monoclinic Sc4OsCl4 (001) surface (space group C2/c), slab thickness = 12.1 Å; GGA-PBEsol; ionization energy: 3.4 eV
monoclinic MgAgF4 (space group P2_1/c), neutral Mg_Ag center, 24-atom simulation cell, with respect to the elemental phases; MACE-MPA-0 (machine-learned potential); formation energy: -6.9 eV
rhombohedral Li2OsCl6 (space group R-3); rVV10; calculated band gap: 0.0 eV
Co2AuCu3Sn6 (space group P312); GGA-PBEsol; lattice constant a: 7.040 Å; lattice constant c: 5.107 Å
trigonal LaGeI (space group P-3m1); rVV10; density of states within about 0.2 eV of the Fermi level: 0.371 states/eV per atom
triclinic Ba4ZnHgAsP3 (space group P1); r2SCAN0; calculated band gap: 1.8 eV
Sr2NiSi3 (space group Pmm2); PBEsol+SOC; density of states within about 0.4 eV of the Fermi level: 0.431 states/eV per atom
cubic Cs2KCrBr6 (110) surface (space group Fm-3m), slab thickness = 7.9 Å; HSE; surface energy: 0.1 J/m²
monoclinic Mg4Ge2SnSiN8 (space group C2); GGA-PBEsol (remark: doubtful: it relaxed to a cell whose proportions differ from the given one's by over 8%); electron effective mass: 0.24 electron masses
rhombohedral CsTlO2 (space group R-3m); GGA-PBEsol (remark: doubtful); hole mass (harmonic mean over directions): 1.371 m_e
Ga2Al2PAs3 (space group Pmm2), neutral H interstitial, 32-atom cell, from the pure elements; HSE (remark: doubtful: it includes the strain energy of another functional's geometry); formation energy: 2.2 eV
trirutile-type MgBi2O6, N_O center (site 1 of 2), substitution level 1/24; r²SCAN; substitution energy: 4.3 eV
trigonal TiCo6Si6 (space group P-31m), Ga_Si center (site 1 of 3), substitution level 1/18; HSE; density of states within about 0.4 eV of the Fermi level: 0.233 states/eV per atom; largest spin moment on one atom: 0.708 μB
monoclinic AgCd2InS4 (space group Cm), Br_S center (next to 1 Ag, 1 Cd and 2 In), substitution level 1/16; r²SCAN; substitution energy: 0.9 eV
monoclinic PbCdSe2 (space group C2/m), Al_Pb center (site 1 of 2), substitution level 1/12; MACE-MPA-0 (machine-learned potential); substitution energy: -0.4 eV
tetragonal V3Sn (space group P4/mmm), In_Sn center, substitution level 1/8; r²SCAN; density of states within about 0.4 eV of the Fermi level: 0.867 states/eV per atom
tetragonal Zr2AuZn (110) surface (space group P4/mmm), slab thickness = 8.7 Å; GGA-PBEsol; calculated band gap: 0.0 eV
trigonal Pt7Ag2 (0001) surface (space group P-31m), slab thickness = 20.7 Å; r2SCAN+SOC; work function: 5.7 eV
YMn3Al4O12 (space group Im-3), Zn substituting for Mn, 1 in 6; LDA+U (remark: not the ground state); largest spin moment on one atom: 3.885 μB
chalcopyrite ZnSiAs2 (space group I-42d), Te substituting for Si, 1 in 10; r²SCAN; calculated widest gap near the Fermi level: 0.587 eV; calculated gap between filled and empty levels: 0.587 eV; vs measured: undoped ZnSiAs2 (I-42d): band gap 1.74 eV
Co3Ga2Al (space group P4/mmm), neutral Co-on-Al antisite, 24-atom cell; GGA-PBEsol; mean outward shift of the defect site's first shell of neighbours: -0.011 Å; largest shift of a host atom: 0.035 Å
ilmenite NiTiO3 (space group R-3), Sr_Ti center, substitution level 1/8; HSE (remark: not the ground state); calculated widest gap near the Fermi level: 1.645 eV; calculated gap between filled and empty levels: 0.396 eV; net spin moment of the cell: 14 μB; largest spin moment on one atom: 1.722 μB
rhombohedral Sc3Pd4Ag (space group R-3m), Ni_Pd center (next to 3 Ag, 6 Pd and 5 Sc), substitution level 1/16; OFR2; density of states within about 0.4 eV of the Fermi level: 0.591 states/eV per atom
monoclinic Cd5HgS3Se3 (space group Cm), In_Cd center (site 1 of 5), substitution level 1/15; LDA (remark: doubtful: it includes the strain energy of another functional's geometry); substitution energy: 0.6 eV
CrSnO2 (space group R-3m), neutral Cr vacancy, 28-atom cell; r²SCAN; mean outward shift of the defect site's first shell of neighbours: 0.264 Å; largest shift of a host atom: 0.270 Å
Pt3S2Se4, sheet; GGA-PBEsol; formation energy: -0.4 eV per atom
tetragonal SrPd2Ge2 (100) surface (space group I4/mmm), slab thickness = 4.4 Å; r2SCAN+rVV10; work function: 3.7 eV
orthorhombic RuNiSi (001) surface (space group Pnma), slab thickness = 10.4 Å; r²SCAN; work function: 4.7 eV
tetragonal Rb2SrCdAs2 (space group P-4m2); HSE; calculated widest gap near the Fermi level: 1.111 eV; calculated gap between filled and empty levels: 1.111 eV
tetragonal Sc4IrPd3 (space group P4/mmm), Li_Pd center (14-fold site), substitution level 1/12; GGA-PBEsol; substitution energy: 1.8 eV
monoclinic HfRu2FeC (space group C2/m); r²SCAN; lattice constant a: 5.732 Å; lattice constant b: 5.731 Å; lattice constant c: 3.836 Å; density: 11.82 g/cm³; mean distance to the nearest neighbour: 2.136 Å; mean distance from Hf to its 12 nearest neighbours: 2.815 Å
anti-K2NiF4-type K4OBr2 (100) surface, slab thickness = 12.8 Å; PBEsol+D3 (remark: doubtful: it includes the strain energy of another functional's geometry); surface energy: 0.4 J/m²